Computed values

According to rev-vdW-DF2, InLaSe3 (P21/m) has an electron band mass of 0.19 m0.

At the LDA+U level, CaTi2O5 (P-1) (remark: doubtful) shows an electron band mass of 1.32 m0.

According to HSE06, Rb2GeClI2Br (Immm) has an electron band mass of 0.20 m0.

According to GAM, Ba3MoWO9 (R3c) has an electron band mass of 3.84 m0.

According to PBEsol, Cs2Rb2Na4SeS3 (I4mm) has an electron band mass of 0.26 m0.

According to PBEsol, RbLiCdTe2 (I-4m2) has an electron band mass of 0.15 m0.

At the PBEsol level, Li4Si2SeS5 (Cm) (remark: doubtful) shows an electron band mass of 0.58 m0.

At the r²SCAN+rVV10 level, Mg3Hg2Se5 (I-4m2) shows an electron band mass of 0.14 m0.

According to r²SCAN+D3(BJ), a sheet of Janus SnSSe (P3m1) (3 layers) has an electron band mass of 0.35 m0.

According to HISS, Sc2MoO6 (P42/mnm) has an electron band mass of 2.37 m0.

According to HISS, a two-dimensional crystal of Cu2SnCl6 (R3) (layer number N = 1) has an electron band mass of 0.75 m0.

According to HSE06, CsZnAs (C2/m) has an electron band mass of 0.22 m0.

At the r2SCAN level, BeZn3Se3S (R3m) shows an electron band mass of 0.18 m0.

At the PBEsol level, Pb2Hf5ZrO14 (Pm) shows an electron band mass of 0.82 m0.

According to PBEsol+D3, Sr6AsPSb2 (Pmm2) has an electron band mass of 0.41 m0.

At the r²SCAN+rVV10 level, Mo4Se2STe5 (Cm) shows an electron band mass of 0.88 m0.

According to PBEsol+D3(BJ), SrNa2SeS (C2/m) has an electron band mass of 0.24 m0.

According to HSE06+D3(BJ), a two-dimensional crystal of Cu2HfSe3 (P21/m) (layer number N = 1) has an electron band mass of 0.32 m0.

At the PBEsol+D3(BJ) level, MgGaAlSeS2Te (P1) (remark: doubtful) shows an electron band mass of 0.30 m0.

According to TASK, AlGaGe2Se2 (P2/m) has an electron band mass of 0.51 m0.

At the optPBE-vdW level, AuGaS2 (R-3m) shows an electron band mass of 0.26 m0.

According to PBEsol, RbGa2F7 (Cmmm) has an electron band mass of 0.44 m0.

At the HSE06 level, BaAu2SnS4 (I222) shows an electron band mass of 0.38 m0.

According to HSE06, InAl3AsSb3 (Cm) has an electron band mass of 0.12 m0.

At the mBJ level, CuGaTeS (Cc) shows an electron band mass of 0.18 m0.

According to AM05, strontium orthogermanate (I4/mmm) has an electron band mass of 0.41 m0.

According to vdW-DF-cx, BiSb3P4S4 (P1) has an electron band mass of 0.35 m0.

At the PBEsol level, HfVO4 (C2/m) (remark: doubtful: the gap is so narrow that the bands may be inverted) shows an electron band mass of 2.62 m0.

According to rVV10, a sheet of HfSnPtSe6 (R3) (1 layer) has an electron band mass of 1.27 m0.

At the WC level, NaAuI3 (C2/m) shows an electron band mass of 0.37 m0.

At the LDA level, Al2GaB3N6 (P31m) shows an electron band mass of 0.69 m0.

At the r2SCAN level, Na3Ba3As2Bi (P-62m) shows an electron band mass of 0.21 m0.